Computed values

crystal; space group; case; functional; remark; result
tetragonal Sr-122 (SrFe2As2); I4/mmm; (101) facet, film 11.3 angstroms in thickness; PET-OMat-S (machine-learned potential); -; surface energy 0.91 J/m2
GeSiO4; I41md; (110) surface, 8.6 Å film; DFT-LDA; -; electron affinity 5.81 eV
α-cadmium sulfate(100); Pmn2_1; film 13.2 angstroms in thickness; MACE-MPA-0 (machine-learned potential); -; surface energy 0.37 J/m2
WMo2; Fmmm; (010) surface, 8.9 Å film; CHGNet 0.3.0 (machine-learned potential); -; surface energy 2.04 J/m2
Nb2CAl MAX phase; -; v_{Nb}^{0} defect, 32-atom supercell; r2SCAN meta-GGA; -; "mean outward shift of the defect site's first shell of neighbours 0.005 Å; largest shift of a host atom 0.079 Å"
monoclinic InGaPAs(010); Cm; film 4.1 angstroms in thickness; r2SCAN meta-GGA; -; surface energy 0.49 J/m2
monoclinic magnesium metagermanate (MgGeO3); C2/m; (100) facet, film 21.3 angstroms in thickness; DFT (PBEsol); -; "mean distance to the nearest neighbour 1.867 Å; distance between the film's outermost nuclei 20.15 Å; shortest distance between two atoms 1.739 Å"
hexagonal BaAlGe; P-6m2; H_{i}^{0} defect, 24-atom supercell; r2SCAN meta-GGA; -; density of states within about 0.4 eV of the Fermi level 0.393 states/eV per atom
trigonal Be2BiI(11-20); P3m1; film 8.2 angstroms in thickness; r2SCAN meta-GGA; doubtful: the cells may differ in a second way, such as a distortion that only some of them made, so their differences needn't come from the stated change; ionization energy 4.30 eV
Ti2HfCN2; Imm2; (010) surface, 6.5 Å film; r2SCAN meta-GGA; -; work function 2.92 eV
Ni2Cu3; Immm; (001) surface, 6.3 Å film; DFT (PBEsol); doubtful; spin polarisation near the Fermi level -59.53 %
cubic Ag2Cu3Se4; P-43m; Li_{Ag} defect (site 1 of 2), 1 of 8 replaced; DFT (PBEsol); -; density of states within about 0.4 eV of the Fermi level 0.629 states/eV per atom
orthorhombic Sn3SiO8; Immm; -; MACE-MPA-0+D3(BJ) (machine-learned potential); -; energy of formation -2.10 eV/atom
monoclinic Cu2NCl; C2; -; revPBE; -; calculated band gap 0.00 eV
triclinic In7GaAsSb7; P1; Sb_{In}^{0} defect (site 6 of 7), 32-atom supercell; DFT (PBEsol); -; "mean outward shift of the defect site's first shell of neighbours 0.112 Å; largest shift of a host atom 0.169 Å"
Cd4SeS3; P-43m; -; PBE0@PBE; -; calculated band gap 2.54 eV